Within RPBE on r2SCAN geometries, Pd on C's site in NbC (Fm-3m) (remark: not checked against measurements; the ideal crystal is unstable in this method) is found to have a Pd impurity formation energy, referenced to bulk Pd and diamond of 3.04 eV.